* CoLaGe2, (001)-cut slab, about 8 Å thick: DFT (LDA) work function 4.16 eV